Computed values

A randomly mixed alloy of La$_{1.792}$Lu$_{0.208}$O$_{3}$ (space group Ia-3) was studied in DFT (r2SCAN), where its ⟨d$_{NN}$(La–O)⟩ equals 2.44 Å and its ⟨d$_{NN}$(Lu–O)⟩ equals 2.29 Å.
A randomly mixed alloy of Ga$_{0.622}$Al$_{0.378}$Sb (space group F-43m) was studied in r²SCAN+rVV10, where its ⟨d$_{NN}$(Ga–Sb)⟩ equals 2.65 Å and its ⟨d$_{NN}$(Al–Sb)⟩ equals 2.66 Å.
Within DFT (r2SCAN), a random alloy of Y0.238Hf0.762NiAl (space group P-62m) is found to have a ⟨d$_{NN}$(Y–Ni)⟩ of 2.82 Å, a ⟨d$_{NN}$(Y–Al)⟩ of 3.05 Å, a ⟨d$_{NN}$(Hf–Ni)⟩ of 2.72 Å and a ⟨d$_{NN}$(Hf–Al)⟩ of 2.98 Å.
A randomly mixed alloy of Ba$_{3}$V$_{1.5}$P$_{0.5}$O$_{8}$ (space group R-3m) was studied in DFT (r2SCAN), where its ⟨d$_{NN}$(V–O)⟩ equals 1.71 Å and its ⟨d$_{NN}$(P–O)⟩ equals 1.55 Å.